Simulation summary

rhombohedral Y<sub>4</sub>SeS<sub>2</sub> (R-3m, No. 166), face: (1 0 7)
functional: r2SCAN
E<sub>surf</sub> of the energetically most favourable (107) termination: 0.72 J/m2
electron work function ϕ of the (107) facet in its energetically favoured termination: 2.75 eV